Computed values

SrCu3Ge4O12 (Im-3) by PBEsol+DMFT => maximum long-time d-shell magnetic moment in the paramagnetic phase 0.865 Bohr magnetons, highest instantaneous on-site magnetic moment of the d electrons 0.942 Bohr magnetons
NiCoSe₃ (Cmc2₁, orthorhombic) by PBEsol+DMFT => maximum long-time d-shell magnetic moment in the paramagnetic phase 0.252 Bohr magnetons, highest instantaneous on-site magnetic moment of the d electrons 1.436 Bohr magnetons, mass enhancement factor 1.345
CrRh₄ (I4/m, tetragonal), biaxially strained by -3% in the (001) plane, cell otherwise fixed by PBEsol+DMFT => maximum long-time d-shell magnetic moment in the paramagnetic phase 1.304 Bohr magnetons, highest instantaneous on-site magnetic moment of the d electrons 2.468 Bohr magnetons, mass enhancement factor 1.700
CoGe (F-43m) by PBEsol+DMFT => maximum long-time d-shell magnetic moment in the paramagnetic phase 0.156 Bohr magnetons, highest instantaneous on-site magnetic moment of the d electrons 1.396 Bohr magnetons, mass enhancement factor 1.360
Fe5PtCoNi3 (P4mm) by PBEsol+DMFT => maximum long-time d-shell magnetic moment in the paramagnetic phase 2.279 Bohr magnetons, highest instantaneous on-site magnetic moment of the d electrons 2.616 Bohr magnetons
C16Co2F24Se8 (P-1) by PBEsol+DMFT => maximum long-time d-shell magnetic moment in the paramagnetic phase 0.433 Bohr magnetons, highest instantaneous on-site magnetic moment of the d electrons 1.405 Bohr magnetons
La₂Cu₂O₅ (Pbam, orthorhombic), -0.8% biaxial strain parallel to (100) by PBEsol+DMFT => maximum long-time d-shell magnetic moment in the paramagnetic phase 0.776 Bohr magnetons, highest instantaneous on-site magnetic moment of the d electrons 0.919 Bohr magnetons
Sc₄CoCu₂Ga (R3̄m, rhombohedral), +2.4% biaxial strain parallel to (101̄0) by PBEsol+DMFT => maximum long-time d-shell magnetic moment in the paramagnetic phase 0.163 Bohr magnetons, highest instantaneous on-site magnetic moment of the d electrons 1.444 Bohr magnetons, mass enhancement factor 1.055
Tl₂NbBr₄I₂ (I4/mmm, tetragonal) by PBEsol+DMFT => maximum long-time d-shell magnetic moment in the paramagnetic phase 0.931 Bohr magnetons, highest instantaneous on-site magnetic moment of the d electrons 1.706 Bohr magnetons
TiRuFe₂ (P4/mmm, tetragonal), fixed VRuFe₂ cell by PBEsol+DMFT => maximum long-time d-shell magnetic moment in the paramagnetic phase 0.930 Bohr magnetons, highest instantaneous on-site magnetic moment of the d electrons 1.975 Bohr magnetons, mass enhancement factor 2.053
Ca3HfMn2O9 (P-3m1), on the lattice of Sr3HfMn2O9 by PBEsol+DMFT => maximum long-time d-shell magnetic moment in the paramagnetic phase 2.930 Bohr magnetons, highest instantaneous on-site magnetic moment of the d electrons 3.137 Bohr magnetons
VPSe (Immm, orthorhombic), +2.25% biaxial strain parallel to (001) by PBEsol+DMFT => maximum long-time d-shell magnetic moment in the paramagnetic phase 0.500 Bohr magnetons, highest instantaneous on-site magnetic moment of the d electrons 1.882 Bohr magnetons, mass enhancement factor 1.454
niobium metal (R3̄m, rhombohedral) by PBEsol+DMFT => maximum long-time d-shell magnetic moment in the paramagnetic phase 0.159 Bohr magnetons, highest instantaneous on-site magnetic moment of the d electrons 1.749 Bohr magnetons, mass enhancement factor 1.129
IrRu₄Ag₃ (P3m1, trigonal) by PBEsol+DMFT => maximum long-time d-shell magnetic moment in the paramagnetic phase 0.114 Bohr magnetons, highest instantaneous on-site magnetic moment of the d electrons 1.587 Bohr magnetons, mass enhancement factor 1.130
Zr2TiCrS8 (P-3m1) by PBEsol+DMFT => maximum long-time d-shell magnetic moment in the paramagnetic phase 2.711 Bohr magnetons, highest instantaneous on-site magnetic moment of the d electrons 3.053 Bohr magnetons
MnCo7 (P4/mmm) by PBEsol+DMFT => maximum long-time d-shell magnetic moment in the paramagnetic phase 2.463 Bohr magnetons, highest instantaneous on-site magnetic moment of the d electrons 2.979 Bohr magnetons
copper chromium disulfide (P6₃/mmc, hexagonal) by PBEsol+DMFT => maximum long-time d-shell magnetic moment in the paramagnetic phase 3.066 Bohr magnetons, highest instantaneous on-site magnetic moment of the d electrons 3.282 Bohr magnetons
RuRh₄Ni₅ (P3m1, trigonal) by PBEsol+DMFT => maximum long-time d-shell magnetic moment in the paramagnetic phase 0.386 Bohr magnetons, highest instantaneous on-site magnetic moment of the d electrons 1.584 Bohr magnetons, mass enhancement factor 1.881
FeCo₃Al₂ (P4/mmm, tetragonal), under uniaxial strain of +1% in the [001] direction by PBEsol+DMFT => maximum long-time d-shell magnetic moment in the paramagnetic phase 2.517 Bohr magnetons, highest instantaneous on-site magnetic moment of the d electrons 2.744 Bohr magnetons
Ti₂CoPt₂CuAl₂ (P4̄m2, tetragonal) by PBEsol+DMFT (remark: not the ground state) => maximum long-time d-shell magnetic moment in the paramagnetic phase 1.352 Bohr magnetons, highest instantaneous on-site magnetic moment of the d electrons 1.708 Bohr magnetons
Ni₃Co (P6₃/mmc, hexagonal), -2.4% biaxial strain parallel to (0001) by PBEsol+DMFT => maximum long-time d-shell magnetic moment in the paramagnetic phase 1.139 Bohr magnetons, highest instantaneous on-site magnetic moment of the d electrons 1.693 Bohr magnetons, mass enhancement factor 2.393
MoCu₃Se₄ (P4̄3m, cubic) by PBEsol+DMFT => maximum long-time d-shell magnetic moment in the paramagnetic phase 0.657 Bohr magnetons, highest instantaneous on-site magnetic moment of the d electrons 1.846 Bohr magnetons, mass enhancement factor 1.371
Y₂Fe₈SiGe (Immm, orthorhombic) by PBEsol+DMFT => maximum long-time d-shell magnetic moment in the paramagnetic phase 1.628 Bohr magnetons, highest instantaneous on-site magnetic moment of the d electrons 2.260 Bohr magnetons
NiPt (Amm2, orthorhombic), under uniaxial strain of +1% in the [001] direction by PBEsol+DMFT => maximum long-time d-shell magnetic moment in the paramagnetic phase 0.454 Bohr magnetons, highest instantaneous on-site magnetic moment of the d electrons 1.066 Bohr magnetons, mass enhancement factor 1.794
LaRu₂GeSi (I4mm, tetragonal), biaxially strained by +2.25% in the (001) plane, cell otherwise fixed by PBEsol+DMFT => maximum long-time d-shell magnetic moment in the paramagnetic phase 0.013 Bohr magnetons, highest instantaneous on-site magnetic moment of the d electrons 1.458 Bohr magnetons, mass enhancement factor 1.081
FeIr₄Cd₃ (P4/mmm, tetragonal) by PBEsol+DMFT => maximum long-time d-shell magnetic moment in the paramagnetic phase 2.859 Bohr magnetons, highest instantaneous on-site magnetic moment of the d electrons 3.027 Bohr magnetons
RuAl3 (P63/mmc) by PBEsol+DMFT => maximum long-time d-shell magnetic moment in the paramagnetic phase 0.026 Bohr magnetons, highest instantaneous on-site magnetic moment of the d electrons 1.356 Bohr magnetons, mass enhancement factor 1.053
LaY₂Co₂B₂O₃ (I4/mmm, tetragonal), +0.5% biaxial strain parallel to (001) by PBEsol+DMFT => maximum long-time d-shell magnetic moment in the paramagnetic phase 0.057 Bohr magnetons, highest instantaneous on-site magnetic moment of the d electrons 1.342 Bohr magnetons, mass enhancement factor 1.104
Ti2CrIr2CuGa2 (P-4m2), P-4m2 order with 67% unlike pairs by PBEsol+DMFT => maximum long-time d-shell magnetic moment in the paramagnetic phase 0.583 Bohr magnetons, highest instantaneous on-site magnetic moment of the d electrons 2.001 Bohr magnetons, mass enhancement factor 1.338
NiPt₃Te₄ (Fmmm, orthorhombic), +1% biaxial strain parallel to (001) by PBEsol+DMFT => maximum long-time d-shell magnetic moment in the paramagnetic phase 0.306 Bohr magnetons, highest instantaneous on-site magnetic moment of the d electrons 0.950 Bohr magnetons, mass enhancement factor 1.404
Ti2TeSe (P-6m2), on the lattice of Zr2TeSe by PBEsol+DMFT => maximum long-time d-shell magnetic moment in the paramagnetic phase 0.449 Bohr magnetons, highest instantaneous on-site magnetic moment of the d electrons 1.765 Bohr magnetons, mass enhancement factor 1.524
VPtGa (Cmcm) by PBEsol+DMFT => maximum long-time d-shell magnetic moment in the paramagnetic phase 1.146 Bohr magnetons, highest instantaneous on-site magnetic moment of the d electrons 2.199 Bohr magnetons, mass enhancement factor 1.986